Simulation summary

At the r2SCAN+rVV10 level, a film of Zr3GeO8(001) on Ca2Sn(100) shows a separation work of 1.68 J m⁻², a shortest interatomic distance across the interface of 2.20 angstrom and an interface dipole barrier of 2.05 eV.
At the r2SCAN+rVV10 level, P63/mmc V2AlC(0001) on P4/nmm NdOBr(001) (remark: this method failed a lab check: work of separation) shows a separation work of 0.84 J m⁻².